Computed values

Formula & Symmetry & System & Theory & Result \\
\hline
Sc5Ge2 & C2/c & (11-1) surface & r2SCAN meta-GGA & surface energy σ 1.3 J/m² \\
PbPdBr6 & C2/c & (011) surface & r2SCAN meta-GGA & ionization potential (IP) 6.8 eV \\
BeHgGe2As4 & I-4 & - & r2SCANh & magnetic moment 0.0 μB/atom \\
Ba2OTe & P4/nmm & - & r2SCAN+rVV10 & magnetic moment 0.0 μB/atom \\